{"formula": "TaTiAl2", "sg": "No. 139", "xc": "PET-OMat-S (machine-learned potential)", "remark": "without LO-TO splitting", "highest Γ-point phonon frequency [cm^-1]": 306}
{"formula": "La3HgN", "sg": "No. 221", "case": "at 1 GPa", "xc": "PET-MAD-S 1.6 (machine-learned potential)", "remark": "without LO-TO splitting", "highest Γ-point phonon frequency [cm^-1]": 267}